{"compound": "a-HfO₂ (6.7 OH/nm²)", "system": "reaction O-H* + Hf(NEtMe)4 → O-Hf(NEtMe)3* + HNEtMe (Hf(NEtMe)4 = tetrakis(ethylmethylamido)hafnium) at a full inhibitor layer of aniline (bound by aniline + OH* → C6H6N* + H2O; 4.2 per nm²), less one molecule per cell,, 1.19 nm² cell, gas at 10 Pa", "method": "transition-state theory on rev-vdW-DF2//r2SCAN+rVV10", "remark": "not checked against measurements; a surface atom is drawn up, over an unknown barrier; an unconfirmed saddle; crowded by its periodic images; one patch of a glass that a learned potential made; with estimated vibrations", "log10 of the net rate per site in s⁻¹, ignoring competing reactions (150 °C)": -7.9, "log10 of the net rate per site in s⁻¹, ignoring competing reactions (250 °C)": -7.2, "log10 of the net rate per site in s⁻¹, ignoring competing reactions (350 °C)": -6.7}